| Compound | Symmetry | System | Functional | Remark | Result |
|---|---|---|---|---|---|
| a-SiO₂ (1 OH : 6 Si) with a single Co interstitial | - | charge +3, Fermi level at mid-gap, mean over cells' lowest sites | DD-PBE0 on r2SCAN geometries | not checked against measurements; the glass is a bond-switching model; charge or spin leaves the guest in some cells; an electronic state is unsure; this method may prefer other sites | solution energy (against a free Co atom) 2.62 eV |
| α-cristobalite SiO₂(101) surface with 4.9 single silanols/nm² | - | etch step (*O)SiF3 + HCOOH(g) → *OH + SiF3(OCHO)(g) (HCOOH breaking the last Si-O back bond; once the site has reacted with 2 HF), 1.63 nm² cell | RPBE//r2SCAN+rVV10 | r2SCAN+rVV10 missed its lab check on barriers; a higher saddle may lie on the way; the saddle covers only a later part of the step; the saddle may be that of another motion | activation barrier (from the adsorbed state) 1.42 eV; transition-state energy (relative to the separated reactants) 1.32 eV; overall barrier (largest rise from any state to a later one, desorption included) 1.42 eV |
| tetragonal (P42/nmc) HfO2 with Y on 12.5% of the cation sites and compensating vacancies on 3.12% of the O sites, with the dopants clustered on neighbouring sites | - | stress-free, Hf28Y4O62 cell | HSE06 on r2SCAN+rVV10 geometries | not checked against measurements | calculated band gap (counting any defect levels) 5.99 eV |
| RuTi intermetallic | Pm3̄m, cubic | vacancy-mediated migration of hafnium, starting from Hf on Ru's site and a vacancy of Ru, whose lowest pair has Hf moved to Ti's site | PBEsol on r2SCAN geometries | not checked against measurements; a structure wasn't relaxed in its final electronic state; an upper bound; activation energies built on it missed their lab check | migration barrier (in all three dimensions) 4.47 eV; top of the highest hop in which the guest moves (above the lowest guest-vacancy pair) 1.68 eV |
| amorphous Ga2O3 | - | O atom (bonded to 3 Ga; 3.20 Å from the defect) at an O vacancy holding one H (charge -1; as H on metal; the missing O was bonded to 3 Ga; nearest metals Ga at 1.7 Å, Ga at 1.9 Å, Ga at 2.1 Å, Ga at 3.1 Å and Ga at 3.3 Å) | r2SCAN | such values missed their lab check; a learned potential made the glass; metals trap two of the electrons; includes a lasting rearrangement of the glass | quadrupole coupling C_Q of ¹⁷O 5.16 MHz; field-gradient asymmetry η 0.80 |
| clean monoclinic HfO₂(1̄11) surface | - | one impact of a neutral 25 eV N atom, incident along the normal, on a line that passes 0.80 Å from O 1.2 Å below the top and 1.59 Å from Hf 1.2 Å below the top, slab at 0 K, at the moment of the greatest force on the projectile | r2SCAN+rVV10 on r2SCAN geometries | not checked against measurements; one trajectory, not a mean | potential energy (relative to the slab at rest and the projectile far away) 9.06 eV |
| GaN (gallium nitride) | P6₃mc, hexagonal | substitutional Se on the N site at a pure-edge threading dislocation (b = a), Burgers vector 1/3⟨11-20⟩, line along [0001], glide plane (1-100), core structure: 5/7 ring, one defect per 10.4 Å of line | r2SCAN | this method missed its lab check in Si | binding energy to the dislocation (positive if they attract, Fermi level 1.14 eV above the valence band) 2.25 eV; binding energy to the dislocation (positive if they attract, Fermi level 1.99 eV above the valence band) 2.25 eV |
| scission of surface-bound CHCC into surface-bound CHC and a carbon adatom on the Al termination of NiAl(100) | - | - | rev-vdW-DF2 | a much lower path may exist | C-C distance in the transition state (breaking bond) 2.10 Å; magnitude of the transition state's imaginary frequency (rigid slab) 290 cm-1; net Bader charge on the adsorbate in the transition state -3.80 e; zero-point correction to the forward barrier -0.10 eV |
| the reactant complex of the gas-phase ligand exchange CoCl2 + Zn(C2H5)2 → Co(C2H5)Cl + Zn(C2H5)Cl | - | quartet | ωB97M-V//ωB97X-D3(BJ) | not checked against measurements | enthalpy at 298 K relative to the separated reactants -41.9 kJ/mol |
| tetragonal GeO₂ | - | arsenic-arsenic pair (AsGe–AsGe), charge 0 | r2SCAN | - | Bader charge of Ge (mean over 2 atoms 4.4 Å from the defect's centre) 2.58 e |
| F-doped amorphous In-Zn-O (one F_O, In:Zn = 1:3) | - | at an O site originally bonded to Zn at 1.96 Å, Zn at 1.96 Å, Zn at 2.00 Å, Zn at 2.05 Å | r2SCAN | a learned potential made the glass; not checked against measurements; one site in one model | Fermi level, counted upwards from the conduction band minimum, at which the ion takes two electrons and parts into a neutral O vacancy and a distant ion (charge +1) 1.19 eV |
| W(110) (clean surface) | - | N atom (bonded to H and 2 C, and to W of the surface) of intact adsorbed HNMe2, coverage 0.88 per nm² | RPBE ΔSCF on r2SCAN+rVV10 geometries | its lab check passed, but had no case like this | core-level N 1s binding energy (from the Fermi level, calibrated to one measured line) 400.13 eV |